Calculated properties

formula	system	theory	ionisation energy [eV]
BiSbSe3	2D form	PBE	5.69
ordered Hf0.5Zr0.5S2	2D form, under an in-plane biaxial strain of +1.5%	PBE0@PBE	7.44
Sb4Se5S	sheet, -0.8% uniaxial strain in its plane, at right angles to a shortest lattice vector	r2SCAN	5.91
indium monoselenide	2D form	vdW-DF-C09	6.06